First-principles data

CdBe2Se2S [Cc]
functional: DFT-PBEsol
formation energy: -0.75 eV atom⁻¹

AlAg$_{2}$La$_{8}$ [No. 12]
functional: DFT-PBEsol
formation energy: -0.14 eV atom⁻¹

La2Ir2Ni [Immm]
functional: DFT-HSE06
remark: doubtful: it includes the strain energy of another functional's geometry
formation energy: -0.62 eV atom⁻¹

Ru$_{2}$BaO$_{6}$ [No. 162]
functional: DFT-PBEsol
formation energy: -1.52 eV atom⁻¹

Y3Ga2Ge2 [C2/m]
functional: DFT-HSE06
formation energy: -0.85 eV atom⁻¹

BiZnCu [No. 216]
functional: BEEF-vdW
remark: doubtful: it includes the strain energy of another functional's geometry
formation energy: 0.13 eV atom⁻¹

Sc3Ru2Ni [P4/mmm]
functional: DFT-HSE06
remark: doubtful: it includes the strain energy of another functional's geometry
formation energy: -0.72 eV atom⁻¹

PtMgAs [No. 216]
functional: DFT-PBEsol
formation energy: -0.59 eV atom⁻¹

AlRuZr [No. 63]
functional: DFT-r2SCAN
formation energy: -0.69 eV atom⁻¹

Ba2SrS3 [Immm]
functional: DFT-PBEsol
formation energy: -2.16 eV atom⁻¹

Hf5Zr3Pt2Cu2 [Cm]
functional: DFT-PBEsol
formation energy: -0.45 eV atom⁻¹

HgK$_{2}$Cs$_{2}$Sb$_{2}$ [No. 166]
functional: PET-OMAD-S (machine-learned potential)
formation energy: -0.45 eV atom⁻¹